Within HSE, the lithium-nitrogen pair (Li(Zn)–N(O)) in monoclinic IGZO [P2/m] (Ga and Zn ordered in rows, charge -1, spin 1/2, on the O site with 2 Ga and 2 Zn at a mean 2.03 Å, about Cs symmetry, nucleus: Zn with 1 N at 1.96 Å and 3 O at 1.98 to 2.05 Å, 1.96 Å from the atom with the most spin) (remark: the isotropic part lacks core polarization) is found to have a ⁶⁷Zn Fermi contact parameter a of -27.2 MHz and a b(⁶⁷Zn) (hyperfine convention A∥ = a + 2b) of -1.28 MHz.
Within DD-PBE0 on HSE06 geometries, the magnesium-vacancy pair (Mg(Zn)–V(Zn)) in zinc oxide (charge +1, spin 3/2, about Cs symmetry, nucleus: Zn with 4 O at 1.94 to 2.01 Å, 2.01 Å from the atom with the most spin, mean of 2 alike) (remark: the isotropic part lacks core polarization) is found to have a ⁶⁷Zn Fermi contact parameter a of -6.43 MHz and a b(⁶⁷Zn) (hyperfine convention A∥ = a + 2b) of 0.80 MHz.